Calculated properties

RhLiSeS (#164)
functional: r2SCANh
calculated band gap: 1.5 eV

Li3AuS2 (Ibam)
functional: G0W0 with spin-orbit coupling
calculated band gap: 3.1 eV

Hg₂MgF₄ (#107)
functional: hybrid DFT (HSE06)
calculated band gap: 2.6 eV

Al₂Ac₂I (#194)
functional: r2SCAN+rVV10
calculated band gap: 0.0 eV

PtTl₂SiSe₄ (#140)
functional: r2SCAN+rVV10
calculated band gap: 0.4 eV

GaCuRb₂P₂ (#59)
functional: hybrid DFT (HSE06)
calculated band gap: 0.6 eV

Rh₄Zr₃ (#148)
functional: DFT (r2SCAN)
calculated band gap: 0.0 eV

Cs₂GeI₂Cl₂ (#42)
functional: DD-r2SCANH with spin-orbit coupling
calculated band gap: 3.9 eV